DFT results

(100)-oriented BaCa surface (space group P4/nmm), 14.0 Å slab | r2SCAN | work function φ: 2.5 eV
La₂PtGa (space group P2₁/m) | PET-MAD-S 1.6 (machine-learned potential) | volume: 27 Å³/atom
TiVRu (space group I4mm), substitutional tungsten on the titanium site (W_Ti), 1 out of 9 | TM | mean density of states in a window of roughly ±0.4 eV centred on E_F: 0.522 states/eV per atom
MnFe₃Co (space group Imm2) | MEAM (force field) | compression modulus: 178 GPa
MgScAu4Al2 (space group R-3m), neutral Au vacancy (next to 4 Al, 6 Au, 1 Mg and 3 Sc), 32-atom cell | MN12-L | mean density of states in a window of roughly ±0.4 eV centred on E_F: 0.368 states/eV per atom
ZrP (space group R3m), substitutional antimony on the phosphorus site (SbP) (site 2 of 2), 1 out of 14 | r2SCAN | length of lattice vector a: 3.711 angstrom | unit-cell parameter c: 19.31 angstrom | average of the 6 shortest interatomic distances from the doping site: 2.778 angstrom | change in average atomic volume: 2.560 %
Ta₅Pd (space group Cmmm) | optB88-vdW | mean density of states in a window of roughly ±0.2 eV centred on E_F: 0.869 states/eV per atom
Ga3Al2B3P8 (space group P222), neutral O interstitial, 32-atom cell, from the pure elements | r2SCAN+D3(BJ) | defect formation energy: -2.0 eV